Computed values

Ca3Pd2In3Ge (P31m), neutral point defect V_In, 27-atom cell / LDA / DOS near EF (about ±0.4 eV) 0.444 states/eV per atom
TaNiGa (P31m) / HSE06 / DOS near EF (about ±0.4 eV) 0.318 states/eV per atom
V3B2 (P4/mbm), Ge substituting for V (12-fold site), 1 in 18 / PBEsol / DOS near EF (about ±0.4 eV) 0.406 states/eV per atom
MoPAs (C2/m), point defect Se_P, 1 in 12 / r2SCAN+SOC / DOS near EF (about ±0.4 eV) 0.306 states/eV per atom
La2Pt4AuSn3 (P-4m2), neutral point defect V_Pt (site 1 of 3), 30-atom cell / PBEsol / DOS near EF (about ±0.4 eV) 0.565 states/eV per atom
2H-NbS2, point defect Ge_S, 6.25% Ge / MS2 / DOS near EF (about ±0.4 eV) 0.482 states/eV per atom
Co6HfGe4 (P-6m2) / HISS / DOS near EF (about ±0.4 eV) 0.208 states/eV per atom
HfZr6In (P-6m2), neutral In interstitial, 24-atom cell / SOGGA / DOS near EF (about ±0.4 eV) 1.084 states/eV per atom
YCuSi (Pmmm), neutral B interstitial, 24-atom cell / PBEsol / DOS near EF (about ±0.4 eV) 0.488 states/eV per atom
TaW3Se5Te3 (P3m1), neutral point defect Se_i, 48-atom cell / HSE06 (remark: doubtful: the cells may differ in a second way, such as a distortion that only some of them made, so their differences needn't come from the stated change) / DOS near EF (about ±0.4 eV) 0.261 states/eV per atom
Hf2ZrIrN (Cmcm) / AM05 / DOS near EF (about ±0.4 eV) 0.536 states/eV per atom
CrGa4 (Im-3m) / PBEsol / DOS near EF (about ±0.4 eV) 0.256 states/eV per atom